When a CaGaGeH(11-20) slab (P3m1) (8.3 Å film) is calculated with optB86b-vdW, the ionization potential is 4.30 eV. We ran DFT (PBEsol) on a Ga3As2Sb(100) slab (Imm2) (6.2 Å film) and found that its ionization potential is 4.86 eV. When an ordered Sc0.8In0.2N(110) slab (I4/mmm) (4.5 Å film) is calculated with DFT (PBEsol), the ionization potential is 3.75 eV. When a sheet of molybdenum dioxydibromide (MoO2Br2) is calculated with DFT-LDA, the ionization potential is 6.66 eV. We ran r2SCAN meta-GGA on a Tl2VCS(11-20) slab (P-6m2) (3.5 Å film) and found that its ionization potential is 3.71 eV. When a Sr3P4(010) slab (Fdd2) (12.9 Å film) is calculated with optB88-vdW, the ionization potential is 3.47 eV. We ran DFT (PBEsol) on a sheet of Sc2Sb2Se4TeS (remark: doubtful) and found that its ionization potential is 4.81 eV. We ran DFT-LDA on a sheet of SnSSe (P3m1) (4 layers) (remark: doubtful) and found that its ionization potential is 6.41 eV.